Calculated properties

GGA-PBEsol predicts that the point defect O_F in barium hexafluoridorhodate(IV) [R-3m] (dopant: O, 8.33%) has a near-Fermi-level density of states (DOS, window half-width ≈ 0.4 eV) of 0.454 states/eV per atom, a spin polarisation in the vicinity of the Fermi level of -36.80 %, a total magnetic moment per cell of 3 μ_B and a largest atomic spin magnetic moment of 0.774 μ_B.
HSE predicts that the point defect In_Zn in YPdZn [P31m] (1 out of 9) has a near-Fermi-level density of states (DOS, window half-width ≈ 0.4 eV) of 0.550 states/eV per atom.
revTPSS gives HfCr2 [Fd-3m] a near-Fermi-level density of states (DOS, window half-width ≈ 0.4 eV) of 0.718 states/eV per atom.
r²SCAN predicts that A15 triniobium germanide has a near-Fermi-level density of states (DOS, window half-width ≈ 0.4 eV) of 1.062 states/eV per atom.